{"compound": "a-InGaZnO₄ at a low density of 5.53 g/cm³", "system": "O atom (bonded to 2 In, 1 Ga and 1 Zn; 3.11 Å from the defect) at interstitial H (charge -1; as H on metal; nearest metals In at 1.7 Å, Ga at 2.9 Å, In at 2.9 Å, Ga at 3.4 Å and Ga at 3.5 Å)", "method": "HSE06 on r²SCAN geometries", "remark": "such values missed their lab check; a learned potential made the glass; usually not the lowest form at this charge; includes a lasting rearrangement of the glass", "¹⁷O NMR quadrupolar coupling parameter C_Q [MHz]": -3.71}